Computed values

ordered ZnSe$_{0.75}$S$_{0.25}$ [R3m, no. 160], anion: S / the DFT code's r²SCAN / hydrolysis energy (forming H$_{2}$S): 0.40 eV per H₂O
PbMg$_{8}$Hg$_{16}$Cd$_{7}$S$_{32}$ [I-42m, no. 121], anion: S / HSEsol / hydrolysis energy (forming H$_{2}$S): -0.24 eV per H₂O
Sc$_{2}$S$_{3}$ [Fddd, no. 70], anion: S / r²SCAN / hydrolysis energy (forming H$_{2}$S): -0.69 eV per H₂O